Computed values

Sn2SbSe4 in Fdd2, (1 0 0) facet, film 6.9 angstroms in thickness by GGA-PBEsol -> work function 5.15 eV
Ag2Au in I4/mmm, neutral gold vacancy, supercell of 27 atoms, under gold-rich conditions by GGA-PBEsol -> defect formation energy 0.89 eV
CaLi2I4 in C2/m, (1 1 0) facet, film 8.6 angstroms in thickness by DFT-LDA (remark: doubtful: it includes the strain energy of another functional's geometry) -> surface energy 0.24 J/m2
YPdGe2 in P21/m by optPBE-vdW -> density of states within about 0.2 eV of the Fermi level 0.349 states/eV per atom
ordered Hg2NI0.5Cl0.5 in P6_3/mmc by DFT-LDA (remark: doubtful: it includes the strain energy of another functional's geometry) -> energy of formation 0.05 eV/atom
Ge3SiC4 in Cm, (010) surface, 16.3 Å film by mBEEF -> ionization energy 5.13 eV
ordered Sc0.5Ga0.25Al0.25N in C2/m, (0 1 0) facet, film 6.1 angstroms in thickness by HISS (remark: doubtful: it includes the strain energy of another functional's geometry) -> surface energy 2.48 J/m2
A15 IrV3, vanadium-site platinum, 1 out of 24 by GGA-PBEsol -> substitution energy 0.22 eV
SnZrScC in P6_3mc, (10-10) facet, film 11.6 angstroms in thickness by r2SCAN+SOC (remark: doubtful: it includes the strain energy of another functional's geometry) -> surface energy 2.06 J/m2
TiRu5Si4 in P4/mmm, (101) surface, 11.5 Å film by HSE06 hybrid DFT -> work function 4.13 eV
ordered Sn1.5Si2.5GeC3 in P1 by r2SCAN meta-GGA -> lattice constant a 3.379 Å, lattice constant b 6.073 Å, lattice constant c 11.94 Å
GaCo2Fe in Fm-3m by GGA-PBEsol -> density of states within about 0.2 eV of the Fermi level 0.288 states/eV per atom, mean Fermi velocity 5.896 10⁵ m/s, spin polarisation near the Fermi level 51.62 %, largest spin moment on one atom 2.764 μB
B4P3Sb in Amm2, neutral phosphorus vacancy (site 1 of 2), supercell size: 64 atoms by GGA-PBEsol (remark: doubtful) -> net spin moment of the cell 0.451 μB, largest spin moment on one atom 0.060 μB
ZnPd14Nb in P4/mmm, palladium-site indium (site 1 of 5), 1 out of 28 by r2SCAN meta-GGA -> lattice constant a 5.566 Å, lattice constant c 7.774 Å, mean distance from the doped site to its 12 nearest neighbours 2.808 Å, change in volume per atom 0.753 %
SnSi7C2Ge6 in Imm2, neutral Sn-on-Si antisite (next to 4 Ge), 32-atom cell by BEEF-vdW -> density of states within about 0.4 eV of the Fermi level 0.202 states/eV per atom
Fe2RhAu, (100) film, about 8 Å thick ({110} on the underlying tetragonal axes) by vdW-DF-C09 -> work function 4.60 eV